DFT results

crystal, space group, theory, volume per atom [Å³/atom]
BaFGaGe, P4/nmm, SG4, 21
Ir-Rh-Zn compound IrRh2Zn, I-4m2, DFT-LDA, 13
AsCdP, C2, DFT (PBEsol), 23
Y-Ru-Au compound Y3Ru2Au, P4/mmm, DFT-LDA, 19